Relaxed structures from a DFT study of N on Si's site near the interface of SiO2 on the polar faces of 4H-SiC

They can include metastable forms and reference structures, such as a clean host or a free molecule. Learned potentials proposed many of the starting structures, and made any amorphous part.

A periodic cell (C91H8NO63Si119, net moment 1 μB), relaxed in r2SCAN:
282
Lattice="11.0972 0 0 -0.4268 11.089 0 -0.8096 0.6209 25.9901" pbc="T T T"
C 4.03 4.609 0.485
C 4.926 1.635 0.641
C 5.979 6.818 0.604
C 3.145 7.632 0.608
C 7.963 1.001 0.73
C 0.928 5.322 0.742
C 10.827 0.123 0.777
C 1.862 2.386 0.755
C 9.979 3.102 0.798
C 7.028 3.896 0.767
C 0.206 8.312 0.814
C 8.312 8.804 0.812
C 5.295 9.805 0.778
C 2.313 10.572 0.751
C 9.13 6.251 0.961
Si 2.742 5.857 1.147
Si 3.612 2.894 1.224
Si 6.598 2.162 1.334
Si 5.721 5.14 1.26
Si 4.865 8.069 1.303
Si 1.909 8.832 1.339
Si 7.036 10.242 1.279
Si 1.45 0.665 1.379
Si 0.588 3.59 1.383
Si 8.695 4.385 1.422
Si 10 9.492 1.396
Si 4.036 11.044 1.352
Si 9.619 1.384 1.5
Si -0.199 6.635 1.482
N 8.15 7.38 1.48
C 7.968 7.343 3.038
C 2.764 5.846 3.111
C 6.606 2.155 3.223
C 3.629 2.903 3.153
C 5.74 5.118 3.166
C 4.892 8.072 3.191
C 1.928 8.814 3.23
C 7.051 10.315 3.18
C 4.047 11.041 3.231
C 1.481 0.678 3.258
C 9.61 1.397 3.331
C 0.628 3.616 3.26
C 8.749 4.358 3.273
C -0.185 6.585 3.316
C 10.033 9.538 3.268
Si 6.183 0.432 3.846
Si 3.199 1.186 3.849
Si 5.323 3.395 3.824
Si 2.354 4.132 3.812
Si 7.456 5.618 3.78
Si 4.465 6.344 3.799
Si 6.622 8.561 3.753
Si 0.222 1.903 3.918
Si 8.305 2.637 3.889
Si 10.463 4.853 3.894
Si 1.531 7.081 3.856
Si 9.624 7.822 3.879
Si 3.631 9.311 3.854
Si 0.647 10.038 3.883
Si 8.745 10.757 3.892
C 6.187 0.42 5.741
C 5.331 3.388 5.729
C 2.358 4.131 5.727
C 7.463 5.625 5.694
C 4.468 6.346 5.708
C 1.517 7.081 5.749
C 6.624 8.555 5.679
C 3.631 9.309 5.75
C 3.202 1.179 5.753
C 0.216 1.903 5.792
C 8.309 2.64 5.766
C 10.461 4.856 5.768
C 9.601 7.815 5.76
C 0.644 10.036 5.775
C 8.742 10.763 5.771
Si 5.75 5.123 6.334
Si 7.885 7.336 6.347
Si 4.91 8.067 6.344
Si 1.5 0.676 6.402
Si 9.593 1.403 6.383
Si 6.6 2.143 6.37
Si 3.631 2.9 6.378
Si 0.657 3.634 6.379
Si 8.74 4.375 6.353
Si 2.782 5.849 6.377
Si -0.196 6.586 6.367
Si 1.931 8.805 6.388
Si 10.03 9.541 6.394
Si 7.034 10.275 6.37
Si 4.055 11.031 6.383
C 8.742 4.369 8.235
C 5.747 5.119 8.226
C -0.196 6.59 8.243
C 7.878 7.339 8.226
C 4.908 8.07 8.248
C 1.495 0.678 8.291
C 9.591 1.398 8.255
C 6.595 2.132 8.254
C 3.63 2.892 8.28
C 0.659 3.635 8.257
C 2.778 5.848 8.275
C 1.926 8.805 8.278
C 10.028 9.542 8.278
C 7.029 10.28 8.27
C 4.051 11.027 8.281
Si 10.051 3.115 8.846
Si 7.007 3.865 8.831
Si 9.177 6.122 8.822
Si 7.887 0.921 8.908
Si 4.897 1.657 8.936
Si 1.925 2.409 8.924
Si 4.053 4.615 8.911
Si 1.069 5.354 8.909
Si 6.181 6.837 8.88
Si 3.208 7.573 8.91
Si 0.215 8.308 8.901
Si 8.312 9.052 8.898
Si 5.325 9.788 8.914
Si 2.348 10.53 8.916
Si -0.649 11.274 8.908
C 10.061 3.102 10.709
C 6.997 3.854 10.685
C 9.174 6.125 10.673
C 7.889 0.926 10.822
C 1.92 2.415 10.831
C 4.053 4.614 10.821
C 1.065 5.349 10.82
C 6.179 6.834 10.781
C 3.208 7.573 10.819
C 0.207 8.302 10.792
C 8.308 9.051 10.796
C 5.322 9.788 10.823
C 2.34 10.53 10.805
C -0.655 11.28 10.8
C 4.892 1.655 10.867
Si 8.743 4.361 11.107
Si 1.484 0.681 11.416
Si 5.784 5.098 11.393
Si -0.245 6.567 11.4
Si 7.894 7.304 11.39
Si 1.91 8.804 11.423
Si 10.026 9.549 11.401
Si 7.031 10.284 11.444
Si 9.598 1.431 11.454
Si 6.618 2.168 11.452
Si 3.614 2.906 11.502
Si 0.615 3.627 11.459
Si 2.778 5.849 11.456
Si 4.914 8.064 11.466
Si 4.034 11.002 11.482
C 8.748 4.343 12.832
C 1.486 0.681 13.274
C 5.825 5.083 13.276
C -0.275 6.537 13.304
C 7.91 7.275 13.288
C 1.888 8.799 13.3
C 10.026 9.563 13.273
C 7.028 10.284 13.337
C 9.593 1.456 13.437
C 6.629 2.179 13.388
C 0.573 3.628 13.415
C 2.793 5.861 13.364
C 4.929 8.056 13.412
C 4.028 10.982 13.407
C 3.592 2.924 13.467
Si 7.646 5.442 13.807
Si 8.364 2.883 13.89
Si 10.205 4.796 13.86
Si 4.562 6.3 13.933
Si 1.431 7.076 13.903
Si 9.606 7.819 13.855
Si 0.628 10.049 13.896
Si 8.738 10.781 13.94
Si 6.174 0.432 13.976
Si 3.172 1.15 13.972
Si 0.234 1.876 14.006
Si 5.357 3.415 13.969
Si 2.254 4.198 14.049
Si 6.671 8.529 13.971
Si 3.565 9.216 14.043
C 8.728 4.411 15.158
H 1.271 7.148 15.351
O 9.547 7.95 15.487
O 0.683 10.214 15.544
O 6.041 0.448 15.593
O 2.964 1.033 15.606
O 5.514 3.62 15.604
O 4.792 6.158 15.565
O 6.995 8.564 15.605
O 8.741 10.521 15.574
O 0.433 1.658 15.67
O 1.992 4.481 15.666
O 3.335 8.934 15.663
Si 8.493 9.009 16.141
Si 1.54 0.547 16.238
H 8.708 4.45 16.244
Si 5.181 4.905 16.533
H 10.37 1.72 17.138
Si 2.393 5.122 17.11
O 2.441 6.74 17.111
Si 3.078 8.237 17.124
Si 6.198 0.74 17.162
O 7.416 1.785 17.335
O 3.874 4.553 17.418
O 6.266 5.272 17.668
O 8.761 8.948 17.709
O 4.859 1.42 17.794
O 4.536 8.17 17.808
O 1.234 11.502 17.841
O 6.079 10.39 17.858
O 9.974 1.488 17.99
O 2.086 9.099 18.073
O 1.489 4.566 18.334
Si 8.569 2.132 18.413
O 8.706 3.753 18.542
Si 5.581 9.06 18.645
O 8.943 6.462 18.704
Si 8.392 7.972 18.941
O 6.781 8.056 19.048
Si 1.486 10.32 18.956
Si 4.538 2.2 19.188
O 2.979 2.606 19.325
Si 5.865 5.027 19.262
O 5.482 3.468 19.422
Si 8.683 5.064 19.498
Si 1.85 3.7 19.673
H 4.807 5.916 19.731
O 0.069 10.018 19.663
O 8.101 1.431 19.801
O 4.875 9.562 19.994
O 7.208 5.229 20.146
O 0.491 2.984 20.199
O 2.517 10.644 20.188
O 9.057 8.569 20.273
O 4.948 1.164 20.354
O 9.771 4.853 20.667
Si 4.067 10.749 20.711
Si 10.085 9.687 20.818
O 2.361 4.668 20.898
Si 8.63 1.137 21.296
Si -0.556 3.574 21.304
O 9.231 10.972 21.306
O 9.477 2.453 21.737
O 0.913 6.659 21.813
O -0.256 9.038 22.094
Si 1.569 5.227 22.209
O 7.347 0.873 22.266
O 4.539 10.616 22.26
O 0.355 4.167 22.524
Si 0.104 7.647 22.807
Si 5.632 11.454 23.138
O 9.82 6.905 23.292
O 2.458 5.476 23.534
O 5.213 1.503 23.882
O 1.082 7.912 24.072
O 4.101 3.674 24.194
O 8.71 4.559 24.18
O 5.027 5.967 24.242
O 3.877 8.173 24.189
O 6.628 8.195 24.228
O 9.72 2.07 24.341
O 2.33 10.114 24.312
O -0.046 11.275 24.341
O 2.601 1.583 24.363
O 8.675 10.35 24.445
O 6.179 10.6 24.396
Si 3.648 5.146 24.588
Si 9.442 5.992 24.565
Si 2.406 8.558 24.745
Si 4.061 2.188 24.751
Si 5.253 7.487 24.776
Si 7.304 9.542 24.898
Si 1.464 11.325 24.896
Si 9.587 11.65 24.909
Si 8.752 3.169 25.065
O 7.421 2.15 25.334
O -0.214 5.752 25.313
O 8.423 6.899 25.508
H 0.975 3.017 25.649
H 6.268 4.515 25.663
H -0.633 8.871 25.711
H 4.461 10.441 25.677

A periodic cell (C91H8NO63Si119, net moment 1 μB), relaxed in r2SCAN:
282
Lattice="11.0972 0 0 -0.4268 11.089 0 -0.8096 0.6209 25.9901" pbc="T T T"
C 4.115 4.666 0.521
C 3.176 7.624 0.645
C 7.955 1.025 0.732
C 4.925 1.635 0.655
C 1.029 5.272 0.72
C 9.379 5.866 0.724
C 10.819 0.044 0.784
C 1.895 2.363 0.757
C 10.036 2.985 0.777
C 7.047 3.879 0.778
C 6.301 6.981 0.835
C 0.182 8.264 0.801
C 8.15 8.865 0.833
C 5.276 9.833 0.8
C 2.308 10.551 0.76
Si 3.636 2.906 1.242
Si 2.781 5.85 1.175
Si 6.592 2.17 1.348
Si 5.81 5.165 1.322
Si 1.887 8.812 1.346
Si 6.998 10.319 1.296
Si 1.443 0.638 1.383
Si 0.614 3.559 1.374
Si 8.759 4.266 1.365
Si -0.186 6.557 1.419
Si 4.869 8.112 1.365
Si 9.939 9.417 1.401
Si 4.012 11.053 1.374
Si 9.629 1.325 1.495
N 7.614 7.548 1.478
C 7.786 7.392 3.039
C 2.741 5.848 3.127
C 6.58 2.16 3.234
C 3.609 2.906 3.166
C 8.731 4.358 3.235
C 5.716 5.119 3.198
C 4.843 8.093 3.236
C 1.883 8.81 3.233
C 7.004 10.336 3.204
C 4.012 11.048 3.25
C 1.452 0.668 3.261
C 9.586 1.386 3.329
C 0.611 3.607 3.254
C -0.236 6.569 3.268
C 9.982 9.522 3.265
Si 5.3 3.396 3.841
Si 2.328 4.132 3.819
Si 7.432 5.626 3.772
Si 4.433 6.354 3.824
Si 1.478 7.077 3.846
Si 9.538 7.8 3.812
Si 6.552 8.6 3.827
Si 6.147 0.446 3.868
Si 3.165 1.188 3.86
Si 0.194 1.897 3.916
Si 8.285 2.64 3.881
Si 10.434 4.844 3.872
Si 3.577 9.321 3.875
Si 0.599 10.027 3.88
Si 8.703 10.755 3.899
C 5.299 3.392 5.74
C 2.328 4.133 5.731
C 7.434 5.628 5.69
C 4.435 6.354 5.726
C 1.473 7.082 5.741
C 9.545 7.807 5.72
C 6.57 8.578 5.729
C 6.149 0.43 5.758
C 3.166 1.183 5.762
C 0.184 1.904 5.791
C 8.281 2.644 5.762
C 10.43 4.854 5.753
C 3.585 9.316 5.766
C 0.601 10.035 5.773
C 8.704 10.764 5.777
Si 8.712 4.379 6.348
Si 5.721 5.128 6.34
Si -0.242 6.586 6.349
Si 7.843 7.341 6.348
Si 1.463 0.676 6.403
Si 9.562 1.406 6.383
Si 6.571 2.15 6.377
Si 3.598 2.904 6.386
Si 0.624 3.636 6.375
Si 2.744 5.853 6.379
Si 4.865 8.078 6.369
Si 1.887 8.806 6.391
Si 9.986 9.533 6.38
Si 6.996 10.289 6.395
Si 4.018 11.038 6.395
C 8.713 4.373 8.233
C 5.718 5.125 8.23
C -0.232 6.595 8.232
C 7.846 7.343 8.228
C 1.464 0.68 8.293
C 9.561 1.402 8.256
C 6.567 2.139 8.26
C 3.599 2.897 8.285
C 0.629 3.639 8.255
C 2.744 5.853 8.277
C 4.871 8.076 8.265
C 1.891 8.807 8.281
C 9.993 9.54 8.271
C 6.998 10.29 8.287
C 4.019 11.032 8.291
Si 10.023 3.119 8.846
Si 6.98 3.871 8.834
Si 9.146 6.126 8.821
Si 7.859 0.929 8.917
Si 4.869 1.664 8.942
Si 1.895 2.412 8.925
Si 4.022 4.621 8.913
Si 1.036 5.359 8.905
Si 6.15 6.843 8.886
Si 3.174 7.577 8.918
Si 0.181 8.31 8.899
Si 8.281 9.055 8.901
Si 5.294 9.795 8.925
Si 2.316 10.533 8.92
Si -0.68 11.274 8.905
C 10.037 3.106 10.711
C 6.973 3.86 10.688
C 9.149 6.129 10.673
C 7.865 0.932 10.829
C 1.894 2.42 10.833
C 4.027 4.62 10.823
C 1.038 5.354 10.819
C 6.154 6.84 10.786
C 3.18 7.578 10.826
C 0.18 8.305 10.792
C 8.283 9.055 10.799
C 5.297 9.794 10.831
C 2.314 10.534 10.81
C -0.681 11.283 10.8
C 4.868 1.661 10.872
Si 8.719 4.365 11.108
Si 1.459 0.685 11.417
Si 5.759 5.103 11.394
Si -0.271 6.571 11.401
Si 7.869 7.309 11.393
Si 1.884 8.809 11.427
Si 10.001 9.552 11.403
Si 7.009 10.289 11.447
Si 9.575 1.435 11.457
Si 6.594 2.174 11.455
Si 3.589 2.912 11.504
Si 0.59 3.632 11.461
Si 2.752 5.853 11.459
Si 4.889 8.069 11.47
Si 4.01 11.008 11.488
C 8.728 4.348 12.833
C 1.466 0.686 13.276
C 5.805 5.088 13.276
C -0.296 6.542 13.305
C 7.89 7.279 13.291
C 1.868 8.804 13.305
C 10.007 9.567 13.275
C 7.011 10.287 13.338
C 9.574 1.461 13.441
C 6.61 2.185 13.389
C 0.554 3.634 13.42
C 2.772 5.866 13.369
C 4.909 8.062 13.415
C 4.011 10.989 13.413
C 3.573 2.929 13.469
Si 7.625 5.447 13.808
Si 8.345 2.888 13.892
Si 10.184 4.802 13.862
Si 4.545 6.305 13.934
Si 1.41 7.08 13.908
Si 9.586 7.823 13.857
Si 0.608 10.054 13.899
Si 8.72 10.785 13.943
Si 6.162 0.437 13.976
Si 3.154 1.156 13.973
Si 0.216 1.881 14.008
Si 5.338 3.42 13.971
Si 6.653 8.534 13.975
Si 3.547 9.223 14.045
Si 2.237 4.203 14.054
C 8.707 4.415 15.16
H 1.249 7.151 15.355
O 9.531 7.952 15.489
O 0.666 10.22 15.548
O 6.065 0.449 15.595
O 2.952 1.038 15.606
O 5.506 3.627 15.604
O 4.787 6.167 15.565
O 6.982 8.569 15.61
O 8.726 10.525 15.578
O 0.422 1.665 15.672
O 1.991 4.484 15.675
O 3.324 8.945 15.666
Si 8.481 9.012 16.145
Si 1.529 0.552 16.239
H 8.687 4.454 16.246
Si 5.186 4.917 16.532
H 10.39 1.736 17.131
Si 2.4 5.133 17.113
O 2.439 6.751 17.11
Si 3.083 8.245 17.127
Si 6.227 0.738 17.162
O 7.446 1.778 17.358
O 3.882 4.572 17.424
O 6.282 5.28 17.661
O 8.759 8.953 17.712
O 4.885 1.426 17.773
O 4.547 8.171 17.797
O 1.232 11.507 17.84
O 6.095 10.389 17.865
O 10.011 1.505 17.991
O 2.101 9.109 18.085
O 1.509 4.577 18.346
Si 8.606 2.138 18.427
O 8.735 3.761 18.549
Si 5.589 9.056 18.644
O 8.965 6.476 18.723
Si 8.403 7.984 18.953
Si 1.495 10.333 18.958
O 6.79 8.055 19.058
Si 4.567 2.202 19.165
O 3.003 2.587 19.289
Si 5.892 5.032 19.258
O 5.501 3.474 19.411
Si 8.714 5.071 19.508
Si 1.899 3.694 19.665
H 4.839 5.924 19.732
O 0.079 10.03 19.669
O 8.163 1.44 19.823
O 4.868 9.554 19.987
O 7.233 5.226 20.147
O 0.542 2.997 20.213
O 2.527 10.669 20.187
O 4.984 1.165 20.327
O 9.062 8.595 20.283
O 9.809 4.865 20.673
Si 4.082 10.76 20.695
Si -0.987 9.691 20.835
O 2.471 4.633 20.888
Si 8.685 1.157 21.323
Si -0.496 3.602 21.316
O 9.273 10.977 21.356
O 9.546 2.471 21.753
O 1.11 6.694 21.752
O -0.199 9.013 22.081
Si 1.699 5.242 22.185
O 4.558 10.64 22.243
O 7.38 0.909 22.276
O 0.445 4.223 22.509
Si 0.246 7.627 22.756
Si 5.649 11.479 23.122
O 10.021 6.769 23.185
O 2.593 5.511 23.511
O 5.222 1.515 23.88
O 1.199 7.903 24.044
O 8.899 4.406 24.084
O 4.141 3.692 24.241
O 9.755 1.954 24.321
O 6.737 8.177 24.286
O 2.415 10.108 24.347
O 2.615 1.575 24.371
Si 9.646 5.831 24.439
O 5.13 5.989 24.408
O 4 8.173 24.379
O 6.176 10.589 24.359
O -0.004 11.183 24.352
O 8.7 10.289 24.464
Si 3.718 5.173 24.635
Si 4.074 2.191 24.765
Si 2.478 8.555 24.794
Si 5.399 7.508 24.914
Si 7.301 9.577 24.925
Si 1.502 11.302 24.908
Si 9.631 11.566 24.926
Si 8.816 3.075 25.044
O 7.436 2.128 25.324
O -0.049 5.655 25.279
O 8.574 6.69 25.329
H 1.004 2.997 25.652
H 6.257 4.492 25.675
H -0.657 8.849 25.696
H 4.441 10.457 25.699

A periodic cell (C91H8NO63Si119, net moment 1 μB), relaxed in r2SCAN:
282
Lattice="11.0972 0 0 -0.4268 11.089 0 -0.8096 0.6209 25.9901" pbc="T T T"
C 9.557 5.661 0.25
C 4.992 1.639 0.645
C 4.177 4.719 0.561
C 1.111 5.211 0.739
C 3.183 7.597 0.715
C 2.378 10.514 0.745
C 8.024 1.003 0.752
C 1.984 2.339 0.752
C 10.132 2.911 0.796
C 7.12 3.87 0.78
C 0.208 8.249 0.783
C 8.182 8.854 0.841
C 5.325 9.81 0.788
C 10.47 11.105 0.777
C 6.429 6.967 0.863
Si 3.719 2.933 1.22
Si 2.839 5.828 1.246
Si 8.871 4.218 1.278
Si 5.847 5.139 1.348
Si -0.176 6.505 1.271
Si 4.898 8.089 1.325
Si 7.017 10.334 1.315
Si 1.527 0.617 1.363
Si 6.643 2.163 1.353
Si 0.7 3.511 1.391
Si 1.922 8.799 1.367
Si 9.997 9.413 1.404
Si 4.066 11.053 1.354
Si 9.707 1.28 1.512
N 7.589 7.647 1.556
C 7.844 7.396 3.032
C 6.628 2.149 3.237
C 3.66 2.898 3.167
C 8.788 4.359 3.176
C 5.763 5.106 3.218
C 2.775 5.833 3.171
C -0.226 6.547 3.176
C 4.893 8.072 3.214
C 1.913 8.801 3.244
C 7.045 10.324 3.211
C 4.061 11.034 3.24
C 1.506 0.655 3.251
C 9.637 1.367 3.339
C 0.664 3.584 3.265
C 10.026 9.521 3.264
Si 5.341 3.381 3.848
Si 2.376 4.112 3.835
Si 10.48 4.833 3.845
Si 7.475 5.6 3.762
Si 4.471 6.341 3.836
Si 1.495 7.06 3.824
Si 9.602 7.799 3.802
Si 6.57 8.608 3.842
Si 6.184 0.442 3.873
Si 3.215 1.181 3.852
Si 0.247 1.88 3.919
Si 8.335 2.636 3.861
Si 3.617 9.307 3.863
Si 0.645 10.025 3.883
Si 8.746 10.746 3.909
C 8.322 2.639 5.747
C 5.338 3.381 5.745
C 2.367 4.117 5.741
C 10.469 4.846 5.734
C 7.477 5.617 5.678
C 4.472 6.346 5.731
C 1.495 7.069 5.726
C 9.586 7.796 5.706
C 6.607 8.564 5.728
C 6.187 0.42 5.76
C 3.205 1.171 5.758
C 0.225 1.89 5.792
C 3.623 9.302 5.758
C 0.636 10.029 5.773
C 8.739 10.753 5.781
Si 8.754 4.37 6.341
Si 5.758 5.117 6.338
Si -0.209 6.572 6.345
Si 7.884 7.327 6.342
Si 1.502 0.666 6.405
Si 9.6 1.398 6.379
Si 6.611 2.142 6.375
Si 3.636 2.89 6.39
Si 0.66 3.625 6.371
Si 2.774 5.842 6.373
Si 4.897 8.066 6.373
Si 1.918 8.793 6.382
Si 10.023 9.524 6.38
Si 7.032 10.281 6.398
Si 4.052 11.026 6.394
C 8.744 4.364 8.225
C 5.751 5.117 8.227
C -0.205 6.585 8.226
C 7.877 7.334 8.221
C 1.494 0.67 8.292
C 9.59 1.393 8.251
C 6.6 2.129 8.257
C 3.631 2.886 8.286
C 0.657 3.63 8.25
C 2.772 5.846 8.272
C 4.902 8.068 8.264
C 1.92 8.796 8.273
C 10.023 9.529 8.268
C 7.027 10.28 8.286
C 4.049 11.022 8.289
Si 10.051 3.11 8.842
Si 7.01 3.862 8.832
Si 9.175 6.116 8.818
Si 7.889 0.92 8.917
Si 4.899 1.653 8.942
Si 1.923 2.403 8.924
Si 4.051 4.612 8.909
Si 1.063 5.349 8.901
Si 6.18 6.834 8.884
Si 3.201 7.568 8.915
Si 0.21 8.3 8.896
Si 8.31 9.046 8.9
Si 5.321 9.786 8.927
Si 2.345 10.523 8.918
Si -0.651 11.265 8.902
C 10.058 3.098 10.705
C 6.995 3.851 10.684
C 9.171 6.121 10.669
C 7.888 0.924 10.827
C 1.917 2.411 10.829
C 4.05 4.612 10.819
C 1.059 5.346 10.812
C 6.176 6.833 10.783
C 3.202 7.572 10.82
C 0.203 8.297 10.788
C 8.304 9.046 10.796
C 5.318 9.786 10.831
C 2.337 10.525 10.807
C -0.659 11.274 10.796
C 4.891 1.651 10.871
Si 8.741 4.357 11.106
Si 1.481 0.676 11.415
Si 5.781 5.095 11.393
Si -0.249 6.563 11.398
Si 7.891 7.301 11.392
Si 1.905 8.801 11.426
Si 10.022 9.544 11.401
Si 7.028 10.282 11.448
Si 9.596 1.428 11.455
Si 6.616 2.166 11.457
Si 3.611 2.902 11.502
Si 0.61 3.623 11.454
Si 2.774 5.847 11.45
Si 4.909 8.062 11.47
Si 4.03 10.999 11.49
C 8.744 4.341 12.831
C 1.481 0.677 13.274
C 5.821 5.082 13.275
C -0.281 6.535 13.301
C 7.906 7.273 13.289
C 1.883 8.798 13.303
C 10.021 9.56 13.271
C 7.023 10.283 13.338
C 9.591 1.454 13.435
C 6.625 2.179 13.392
C 0.569 3.625 13.405
C 2.789 5.861 13.352
C 4.922 8.056 13.415
C 4.022 10.981 13.415
C 3.588 2.919 13.466
Si 7.642 5.44 13.808
Si 8.362 2.881 13.89
Si 10.202 4.794 13.857
Si 4.556 6.299 13.93
Si 1.427 7.072 13.9
Si 9.6 7.817 13.857
Si 0.621 10.046 13.899
Si 8.734 10.78 13.938
Si 6.17 0.432 13.983
Si 3.163 1.146 13.982
Si 0.232 1.874 14.003
Si 5.351 3.415 13.973
Si 2.252 4.197 14.031
Si 6.665 8.528 13.972
Si 3.558 9.215 14.054
C 8.727 4.409 15.157
H 1.268 7.141 15.347
O 9.539 7.951 15.488
O 0.667 10.211 15.547
O 6.039 0.448 15.599
O 2.948 1.022 15.616
O 5.504 3.629 15.605
O 1.989 4.493 15.637
O 4.779 6.164 15.561
O 6.987 8.567 15.605
O 8.737 10.523 15.57
O 0.43 1.659 15.666
O 3.324 8.94 15.674
Si 8.485 9.013 16.141
H 8.708 4.45 16.243
Si 1.522 0.54 16.253
Si 5.165 4.915 16.535
H 10.366 1.77 17.081
Si 2.373 5.133 17.083
O 2.429 6.75 17.106
Si 3.054 8.252 17.142
Si 6.18 0.764 17.167
O 7.403 1.805 17.333
O 3.851 4.565 17.409
O 6.248 5.293 17.665
O 8.745 8.965 17.708
O 4.839 1.466 17.768
O 9.975 1.526 17.931
O 4.498 8.21 17.851
O 6.04 10.422 17.886
O 1.192 11.485 17.859
O 2.046 9.098 18.089
O 1.428 4.545 18.251
Si 8.576 2.156 18.39
O 8.699 3.776 18.532
O 8.922 6.485 18.697
Si 5.554 9.093 18.684
Si 8.365 7.992 18.94
O 6.755 8.074 19.042
Si 1.465 10.316 18.991
Si 4.51 2.237 19.166
O 2.948 2.63 19.299
Si 5.852 5.057 19.264
O 5.45 3.504 19.417
Si 8.673 5.085 19.492
Si 1.801 3.722 19.612
H 4.802 5.956 19.73
O 8.147 1.434 19.776
O 0.082 9.988 19.757
O 7.199 5.244 20.142
O 4.89 9.595 20.058
O 0.46 2.992 20.158
O 2.522 10.664 20.195
O 4.939 1.2 20.322
O 9.01 8.596 20.274
O 9.769 4.884 20.655
Si 4.065 10.799 20.734
O 2.285 4.764 20.771
Si 10.051 9.668 20.876
Si 8.654 1.167 21.282
Si -0.552 3.603 21.287
O 9.238 10.989 21.34
O 9.484 2.485 21.733
O 0.87 6.694 21.906
O 7.353 0.938 22.225
Si 1.59 5.253 22.166
O -0.415 8.968 22.19
O 4.514 10.75 22.3
O 0.383 4.176 22.489
Si 0.008 7.601 22.927
Si 5.623 11.634 23.121
O 2.607 5.386 23.363
O 9.818 6.771 23.509
O 5.284 1.792 23.774
O 6.533 8.45 24.112
O 8.899 4.358 24.159
O 0.896 7.953 24.232
O 2.769 1.46 24.35
O 9.838 1.911 24.308
O 4.075 3.896 24.414
O 5.425 5.944 24.436
O 2.522 9.899 24.392
O 6.182 10.844 24.425
O 0.1 11.112 24.358
O 3.521 7.325 24.452
O 8.706 10.307 24.481
Si 3.75 5.556 24.565
Si 4.105 2.353 24.729
Si 9.699 5.694 24.718
Si 2.348 8.325 24.842
Si 7.234 9.707 24.869
Si 1.643 11.184 24.878
Si 9.729 11.526 24.911
Si 8.889 3 25.061
Si 6.221 7.178 25.081
O 0.145 5.48 25.294
O 7.505 2.088 25.361
O 7.801 6.976 25.436
H 1.08 2.99 25.648
H 6.245 4.444 25.679
H -0.608 8.911 25.68
H 4.487 10.443 25.687
